DFT-r2SCAN run on a-InGaZnO (In:Ga:Zn = 2:3:1), Ga atom (neighbours O at 1.81, 1.84, 1.87 and 1.89 Å; nearest metal Ga at 2.92 Å; 2.33 Å from the defect) at an O vacancy (charge +2; the missing O was bonded to 1 In, 2 Ga and 1 Zn; nearest metals Zn at 2.2 Å, Ga at 2.3 Å, Ga at 2.3 Å, In at 2.5 Å and Ga at 3.3 Å) (remark: such values missed their lab check; a learned potential made the glass; includes a lasting rearrangement of the glass) finished: quadrupole coupling C_Q of ⁷¹Ga = -15.7 MHz, field-gradient asymmetry η = 0.60
HSE06 on r²SCAN geometries run on amorphous gallium-zinc oxide (5:1 Ga:Zn), Ga atom (bonded to 4 O; 3.96 Å from the defect) at interstitial H (charge +1; as a hydroxyl; nearest metals Ga at 2.3 Å, Zn at 2.3 Å, Ga at 2.6 Å, Ga at 2.7 Å and Ga at 2.8 Å) (remark: such values missed their lab check; a learned potential made the glass; includes a lasting rearrangement of the glass) finished: quadrupole coupling C_Q of ⁷¹Ga = 23.2 MHz
LAK on r²SCAN geometries run on amorphous gallium-zinc oxide (2:1 Ga:Zn), Ga atom (with a share of the trapped electrons; neighbours O at 1.89, 1.89 and 1.92 Å; nearest metal Ga at 2.51 Å; 1.46 Å from the defect) at an O vacancy (charge 0; the missing O was bonded to 2 Ga and 1 Zn; nearest metals Ga at 1.5 Å, Ga at 1.6 Å, Zn at 3.3 Å, Ga at 3.3 Å and Ga at 3.5 Å) (remark: such values missed their lab check; a learned potential made the glass) finished: quadrupole coupling C_Q of ⁷¹Ga = -20.7 MHz, field-gradient asymmetry η = 0.70
LAK on r²SCAN geometries run on a-InGaZnO (In:Ga:Zn = 3:1:2), Ga atom (bonded to 4 O; 2.27 Å from the defect) at interstitial H (charge -1; as a hydroxyl; nearest metals Ga at 2.3 Å, Zn at 2.6 Å, In at 2.7 Å, Ga at 2.8 Å and In at 2.8 Å) (remark: such values missed their lab check; a learned potential made the glass; it may ionize in a larger cell; metals trap two of the electrons, and in HSE06 such forms are almost never as stable as charge +1; the sign means little, as η is near 1) finished: quadrupole coupling C_Q of ⁷¹Ga = 13.2 MHz
HSE06 on r²SCAN geometries run on amorphous In-Ga-Zn oxide (In:Ga:Zn = 2:1:1), Ga atom (bonded to 4 O at 1.87 to 1.90 Å), defect-free, quenched sample 8 (remark: such values missed their lab check; a learned potential made the glass) finished: quadrupole coupling C_Q of ⁷¹Ga = -13.7 MHz
HSE06 on r²SCAN geometries run on amorphous indium-gallium oxide (1:1 In:Ga), Ga atom (bonded to 4 O; to 5 O without the defect; 2.38 Å from the defect) at an O vacancy holding two H (charge 0; as two H on metals; the missing O was bonded to 3 In and 1 Ga; nearest metals In at 1.9 Å, In at 2.1 Å, Ga at 2.4 Å, In at 2.5 Å and In at 3.9 Å) (remark: such values missed their lab check; a learned potential made the glass) finished: quadrupole coupling C_Q of ⁷¹Ga = 27.5 MHz
LAK on r²SCAN geometries run on amorphous indium-gallium oxide (2:1 In:Ga), Ga atom (bonded to 6 O; 3.94 Å from the defect) at an O vacancy (charge 0; the missing O was bonded to 2 In and 2 Ga; nearest metals In at 1.7 Å, Ga at 1.7 Å, In at 2.1 Å, Ga at 2.9 Å and Ga at 3.6 Å) (remark: such values missed their lab check; a learned potential made the glass; includes a lasting rearrangement of the glass) finished: quadrupole coupling C_Q of ⁷¹Ga = 21.7 MHz
LAK on r²SCAN geometries run on InGaZnO4 in the amorphous state, Ga atom (bonded to 5 O; 3.29 Å from the defect) at an O vacancy with one H 2.1 Å away (charge -1; as H on metal; the missing O was bonded to 1 Ga and 2 Zn; the metals nearest to the vacant site are Zn at 1.4 Å, Ga at 1.6 Å, Zn at 2.8 Å, Zn at 3.4 Å and Zn at 3.6 Å) (remark: such values missed their lab check; a learned potential made the glass; metals trap two of the electrons, and in HSE06 such forms are almost never as stable as charge +1) finished: quadrupole coupling C_Q of ⁷¹Ga = -16.7 MHz
HSE06 on r²SCAN geometries run on a-InGaZnO (In:Ga:Zn = 1:4:1), Ga atom (bonded to 5 O at 1.86 to 2.12 Å), undefected host, quenched structure no. 5 (remark: such values missed their lab check; a learned potential made the glass) finished: quadrupole coupling C_Q of ⁷¹Ga = -29.9 MHz
HSE06 on r²SCAN geometries run on a-InGaZnO (In:Ga:Zn = 1:3:6), Ga atom (bonded to 4 O; 3.54 Å from the defect) at an O vacancy with one H 2.5 Å away (charge -1; as H on metal; the missing O was bonded to 1 Ga and 2 Zn; the metals nearest to the vacant site are Zn at 1.3 Å, Ga at 1.7 Å, Ga at 2.8 Å, Zn at 2.9 Å and Zn at 3.4 Å) (remark: such values missed their lab check; a learned potential made the glass; metals trap two of the electrons, and in HSE06 such forms are almost never as stable as charge +1) finished: quadrupole coupling C_Q of ⁷¹Ga = 13.0 MHz
LAK on r²SCAN geometries run on amorphous In-Ga oxide (In:Ga = 1:2), Ga atom (bonded to 6 O; 3.71 Å from the defect) at an O vacancy holding two H (charge +2; as one H on metal and a hydroxyl; the missing O was bonded to 2 In and 1 Ga; nearest metals Ga at 1.9 Å, In at 2.7 Å, Ga at 3.0 Å, Ga at 3.2 Å and In at 3.4 Å) (remark: such values missed their lab check; a learned potential made the glass) finished: quadrupole coupling C_Q of ⁷¹Ga = 16.5 MHz
LAK on r²SCAN geometries run on amorphous Ga-Zn oxide (Ga:Zn = 1:1), Ga atom (bonded to 4 O; 3.16 Å from the defect) at interstitial H (charge -1; as H on metal; nearest metals Zn at 1.7 Å, Zn at 1.8 Å, Ga at 3.0 Å, Ga at 3.1 Å and Ga at 3.1 Å) (remark: such values missed their lab check; a learned potential made the glass; usually not the lowest form at this charge) finished: quadrupole coupling C_Q of ⁷¹Ga = -6.9 MHz
LAK on r²SCAN geometries run on amorphous gallium-zinc oxide (1:5 Ga:Zn), Ga atom (bonded to 4 O; 3.77 Å from the defect) at an O vacancy holding two H (charge 0; as two H on metals; the missing O was bonded to 1 Ga and 3 Zn; nearest metals Ga at 1.6 Å, Zn at 2.1 Å, Zn at 2.2 Å, Zn at 3.0 Å and Zn at 3.5 Å) (remark: such values missed their lab check; a learned potential made the glass; includes a lasting rearrangement of the glass) finished: quadrupole coupling C_Q of ⁷¹Ga = 16.1 MHz
HSE06 on r²SCAN geometries run on amorphous indium-gallium oxide (1:5 In:Ga), Ga atom (bonded to 5 O; 3.95 Å from the defect) (the lower in coupling of 2 such) at an O vacancy holding one H (charge -1; as H on metal; the missing O was bonded to 3 Ga; nearest metals Ga at 1.8 Å, Ga at 1.8 Å, Ga at 2.6 Å, Ga at 3.4 Å and Ga at 3.5 Å) (remark: such values missed their lab check; a learned potential made the glass; metals trap two of the electrons, and in HSE06 such forms are almost never as stable as charge +1; includes a lasting rearrangement of the glass) finished: quadrupole coupling C_Q of ⁷¹Ga = -14.4 MHz
HSE06 on r²SCAN geometries run on a-InGaZnO (In:Ga:Zn = 3:2:1), Ga atom (bonded to 4 O at 1.85 to 1.91 Å), undefected host, quenched structure no. 6 (remark: such values missed their lab check; a learned potential made the glass) finished: quadrupole coupling C_Q of ⁷¹Ga = 19.2 MHz
HSE06 on r²SCAN geometries run on amorphous gallium-zinc oxide (1:2 Ga:Zn), Ga atom (with a share of the trapped electrons; neighbours O at 1.90, 1.93 and 1.98 Å; nearest metal Zn at 2.46 Å; 1.5 Å from the defect) at an O vacancy (charge 0; the missing O was bonded to 1 Ga and 2 Zn; nearest metals Ga at 1.5 Å, Zn at 1.5 Å, Zn at 1.9 Å, Ga at 3.0 Å and Zn at 3.3 Å) (remark: such values missed their lab check; a learned potential made the glass) finished: quadrupole coupling C_Q of ⁷¹Ga = -26.1 MHz, field-gradient asymmetry η = 0.70
DFT-r2SCAN run on a-InGaZnO (In:Ga:Zn = 2:1:3), Ga atom (bonded to 4 O; 3.21 Å from the defect) at an O vacancy holding one H (charge +1; as H on metal; the missing O was bonded to 3 In; nearest metals In at 2.1 Å, In at 2.2 Å, In at 2.6 Å, Ga at 2.7 Å and Ga at 3.2 Å) (remark: such values missed their lab check; a learned potential made the glass) finished: quadrupole coupling C_Q of ⁷¹Ga = -22.2 MHz, field-gradient asymmetry η = 0.58
DFT-r2SCAN run on a-InGaZnO (In:Ga:Zn = 5:1:6), Ga atom (bonded to 5 O; 3.66 Å from the defect) at an O vacancy with one H 2.7 Å away (charge -1; as H on metal; the missing O was bonded to 1 In and 3 Zn; the metals nearest to the vacant site are Zn at 1.6 Å, Zn at 1.8 Å, In at 2.0 Å, Zn at 2.2 Å and Zn at 3.1 Å) (remark: such values missed their lab check; a learned potential made the glass; it may ionize in a larger cell; metals trap two of the electrons, and in HSE06 such forms are almost never as stable as charge +1) finished: quadrupole coupling C_Q of ⁷¹Ga = -21.9 MHz, field-gradient asymmetry η = 0.59
LAK on r²SCAN geometries run on amorphous In-Ga-Zn oxide (In:Ga:Zn = 1:2:1), Ga atom (bonded to 4 O and 1 H; to 4 O without the defect; 1.74 Å from the defect) at an O vacancy with one H 3.9 Å away (charge -1; as H on metal; the missing O was bonded to 2 Ga and 1 Zn; the metals nearest to the vacant site are Ga at 1.3 Å, Ga at 2.1 Å, In at 2.1 Å, Ga at 3.3 Å and Ga at 3.4 Å) (remark: such values missed their lab check; a learned potential made the glass; metals trap two of the electrons, and in HSE06 such forms are almost never as stable as charge +1) finished: quadrupole coupling C_Q of ⁷¹Ga = -10.9 MHz
LAK on r²SCAN geometries run on Ga2O3 in the amorphous state, Ga atom (bonded to 4 O; 3.56 Å from the defect) at an O vacancy holding one H (charge +1; as H on metal; the missing O was bonded to 3 Ga; nearest metals Ga at 1.8 Å, Ga at 2.1 Å, Ga at 2.4 Å, Ga at 3.2 Å and Ga at 3.5 Å) (remark: such values missed their lab check; a learned potential made the glass) finished: quadrupole coupling C_Q of ⁷¹Ga = 16.6 MHz
DFT-r2SCAN run on a-InGaZnO (In:Ga:Zn = 4:1:1), Ga atom (bonded to 4 O; 2.61 Å from the defect) at an O vacancy (charge +2; the missing O was bonded to 2 In and 1 Ga; nearest metals In at 2.3 Å, Ga at 2.6 Å, In at 2.8 Å, Zn at 3.0 Å and In at 3.8 Å) (remark: such values missed their lab check; a learned potential made the glass) finished: quadrupole coupling C_Q of ⁷¹Ga = 27.0 MHz, field-gradient asymmetry η = 0.69